First-principles data

[DD-PBE0 on HSE06 geometries] bixbyite yttrium sesquioxide, Ti(Y), charge +2, spin 1/2, on the Y site with 6 O at a mean 2.28 Å, about C1 symmetry, nucleus: Y with 6 O at 2.21 to 2.40 Å, 2.25 Å from the atom with the most spin (remark: the isotropic part lacks core polarization): isotropic ⁸⁹Y hyperfine coupling a = 8.47 MHz, axial ⁸⁹Y hyperfine coupling b (A∥ = a + 2b) = 0.16 MHz